Calculated properties

## Cr segregated at the Σ3 (112)[11̄0] symmetric tilt grain boundary in fcc Cu, solute coverage of one atom per 0.63 nm²
r2SCAN results
remark: only its sign was checked against measurements
solute-induced change in the work of separation per solute atom in the Rice-Wang model, solute staying where cleavage leaves it (negative = embrittling): 0.09 eV
work of separation with solute minus that without, per area (solute not moved to another surface site after cleavage): 0.02 J m-2

## Ge solute at the Σ9(114)[11̄0] STGB in fcc Rh, solute coverage of one atom per 1.23 nm²
r2SCAN results
remark: only its sign was checked against measurements; the host has moments that may be an artifact; the fracture surfaces are metastable
solute-induced change in the work of separation per solute atom in the Rice-Wang model, solute staying where cleavage leaves it (negative = embrittling): -1.07 eV
work of separation with solute minus that without, per area (solute not moved to another surface site after cleavage): -0.14 J m-2